Simulation summary

## monoclinic Cs3Y2ThS6 [C2/m]
r²SCAN+rVV10 results
states at Fermi level with spin-orbit coupling: 0.31 per eV per atom

## monoclinic Mo2Rh5Pt5 [C2/m]
DFT (r2SCAN) results
states at Fermi level with spin-orbit coupling: 0.78 per eV per atom

## orthorhombic TlCa3Fe2O8 [Pmm2]
r²SCAN+U results
states at Fermi level with spin-orbit coupling: 0.10 per eV per atom

## hexagonal Hf2NbB6 [P6/mmm]
DFT (r2SCAN) results
states at Fermi level with spin-orbit coupling: 0.21 per eV per atom
cohesive energy with spin-orbit coupling: 7.13 eV/atom

## tetragonal MgHfZrCu [P4mm]
DFT (r2SCAN) results
states at Fermi level with spin-orbit coupling: 0.37 per eV per atom
cohesive energy with spin-orbit coupling: 4.40 eV/atom

## monoclinic ordered SrPt3Ge0.5Si0.5 [C2/m]
DFT (r2SCAN) results
states at Fermi level with spin-orbit coupling: 0.29 per eV per atom

## Pt2RhS6 [C2/m]
r²SCAN+rVV10 results
states at Fermi level with spin-orbit coupling: 0.37 per eV per atom
cohesive energy with spin-orbit coupling: 4.32 eV/atom

## monoclinic KSn2I6 [C2/m]
r²SCAN+rVV10 results
states at Fermi level with spin-orbit coupling: 0.14 per eV per atom

## hexagonal WH [P63/mmc]
DFT (r2SCAN) results
states at Fermi level with spin-orbit coupling: 0.26 per eV per atom
cohesive energy with spin-orbit coupling: 4.77 eV/atom

## tetragonal ScPd4Au4 [I4/mmm]
DFT (r2SCAN) results
states at Fermi level with spin-orbit coupling: 0.34 per eV per atom

## orthorhombic LaBiSb [Cmce]
r²SCAN+rVV10 results
states at Fermi level with spin-orbit coupling: 0.23 per eV per atom

## orthorhombic La2Zn3Sn3 [Pmmm]
DFT (r2SCAN) results
states at Fermi level with spin-orbit coupling: 0.44 per eV per atom

## cubic MgRu2Sb [Fm-3m]
DFT (r2SCAN) results
states at Fermi level with spin-orbit coupling: 0.36 per eV per atom

## Ba4PtAu [C2/c]
r²SCAN+rVV10 results
states at Fermi level with spin-orbit coupling: 0.76 per eV per atom

## rhombohedral ordered Hf0.25Zr0.75W2 [R3m]
DFT (r2SCAN) results
states at Fermi level with spin-orbit coupling: 0.42 per eV per atom
cohesive energy with spin-orbit coupling: 7.10 eV/atom

## monoclinic Tl3VBr7 [C2]
r²SCAN+U+rVV10 results
states at Fermi level with spin-orbit coupling: 0.12 per eV per atom

## orthorhombic Ba5RhAu2O [Cmc21]
DFT (r2SCAN) results
states at Fermi level with spin-orbit coupling: 0.55 per eV per atom

## Hf2ZrCu4Ge4 [Immm]
DFT (r2SCAN) results
states at Fermi level with spin-orbit coupling: 0.41 per eV per atom

## CrSb2F [I4/mmm]
DFT (r2SCAN) results
states at Fermi level with spin-orbit coupling: 0.21 per eV per atom

## tetragonal Y2AuGa7 [P4mm]
DFT (r2SCAN) results
states at Fermi level with spin-orbit coupling: 0.19 per eV per atom

## tetragonal URh2Ge2 [P4/nmm]
DFT (r2SCAN) results
states at Fermi level with spin-orbit coupling: 0.77 per eV per atom

## BaMg2AuZn [I4mm]
DFT (r2SCAN) results
states at Fermi level with spin-orbit coupling: 0.66 per eV per atom

## monoclinic FeTaTe2 [P21/c]
r²SCAN+rVV10 results
states at Fermi level with spin-orbit coupling: 0.22 per eV per atom

## orthorhombic PtAu2Al6 [Immm]
DFT (r2SCAN) results
states at Fermi level with spin-orbit coupling: 0.33 per eV per atom